Computed values

In6Mg5Sr (Cmmm, #65) by vdW-DF3-opt2 (remark: doubtful: it includes the strain energy of another functional's geometry) → E_form -0.17 eV atom⁻¹